DFT results

tetragonal TaCuGa<sub>2</sub> (No. 123); DFT-r2SCAN; unit cell dimension a: 3.925 angstrom; lattice parameter c: 3.779 angstrom
trigonal CaMgCu<sub>2</sub>P<sub>2</sub> (No. 164); DFT-HSE06 (remark: doubtful: it includes the strain energy of another functional's geometry); E<sub>f</sub>: -0.7 eV atom⁻¹
3C-silver, (311) surface plane, 9.8 Å film; SCC-DFTB (tight binding); density of electronic states g(E) within roughly 0.2 eV on either side of the Fermi level: 0.347 states/eV per atom
tetragonal Ta<sub>5</sub>Mo<sub>3</sub> (No. 123), (110) surface plane, 11.4 Å film; BEEF-vdW; electron work function: 4.8 eV
Ta3Mo2Fe (P4/mmm); DFT-HSE06 (remark: doubtful: it includes the strain energy of another functional's geometry); E<sub>f</sub>: -0.1 eV atom⁻¹
monoclinic Nb<sub>5</sub>V (No. 12), (100) surface plane, 9.7 Å film; r²SCAN+SOC (remark: doubtful: it includes the strain energy of another functional's geometry); surface formation energy: 2.3 J/m^2
hexagonal CaCu<sub>2</sub>Ge (No. 194), (10-10) surface plane, 7.1 Å film; r²SCAN+SOC (remark: doubtful: it includes the strain energy of another functional's geometry); surface formation energy: 1.3 J/m^2
MgTi2C (P63/mmc), (11-20) surface, 7.7 Å film; vdW-DF3-opt2; electron work function: 3.6 eV
HfFe2Ge (Fm-3m), (110) surface, 12.5 Å film; DFT-r2SCAN (remark: doubtful: the run may have ended in a false, metastable or unconverged electronic or spin state); surface formation energy: 2.1 J/m^2
orthorhombic Ti<sub>4</sub>CoRu<sub>5</sub>Ir<sub>2</sub>Al<sub>4</sub> (No. 44), middle pair; DFT-r2SCAN; shortest Co–Co distance: 4.254 angstrom
monoclinic Pt<sub>2</sub>S<sub>3</sub>Se (No. 8), freestanding sheet, 1 layer; optB88-vdW (remark: doubtful); VBM depth below vacuum: 6.5 eV
SrNiTeO6 (P312), neutral Sr interstitial, 27-atom cell; DFT-r2SCAN; cell spin magnetic moment: 1.999 μ_B; maximum local spin moment: 0.842 μ_B